Computed values

Task: estimate the ωB97M-V//ωB97X-D3(BJ) result for I⁺ elimination from ZnI$_2$⁺ in vacuum to yield ZnI (remark: not checked against measurements).
Answer: dissociation energy at 0 K 3.81 eV